Simulation summary

## low-density amorphous structure of InGaZnO4 at 5.24 grams per cubic centimetre, O atom (neighbours Zn at 1.89 Å (which has 3 O), In at 2.11 Å (5 O), In at 2.17 Å (5 O); 2.7 Å from the defect) at an O vacancy (charge 0; the missing O was bonded to 2 Ga and 1 Zn; nearest metals Ga at 1.4 Å, Ga at 1.6 Å, Zn at 2.2 Å, Ga at 3.3 Å and In at 3.3 Å), 1 eV broadening, energy scale calibrated to ZnO's measured peak
LAK with a full core hole on r2SCAN geometries results
remark: such values missed their lab check; a learned potential made the glass
photon energy at which the O K-edge absorption cross section first reaches 0.25 Mb: 531.37 eV
center of gravity of the O K-edge absorption from 528 to 548 eV: 538.10 eV
energy of the 1st of 2 peaks in the oxygen K-edge X-ray absorption spectrum: 533.0 eV
position of the 2nd of 2 oxygen K-edge absorption peaks: 536.5 eV